GGA-PBEsol predicts that Ga₄Al₂P₃SbAs₂ (Cm) (remark: doubtful: it includes the strain energy of another functional's geometry) has an energy of mixing from Ga4Al2P3As3 and Ga4Al2P3Sb3 in the Cm structure of 1.004 meV/atom.
SCAN predicts that Ga₄Al₂P₃Sb₂As (Cm) (remark: doubtful: it includes the strain energy of another functional's geometry) has an energy of mixing from Ga4Al2P3As3 and Ga4Al2P3Sb3 in the Cm structure of 2.585 meV/atom.